With SevenNet-0 (machine-learned potential), we obtain for a neutral vacancy on the gallium sublattice (2-fold site) in CrGa$_3$ intermetallic in P4$_2$/mnm, no. 136 (Ga-rich case, periodic cell with 32 atoms) a formation energy E$_f$ of 0.87 eV.